First-principles data

Calculations on BaSbO3 (No. 148) with r2SCAN yield an atomic volume of 15.3 Å3/atom.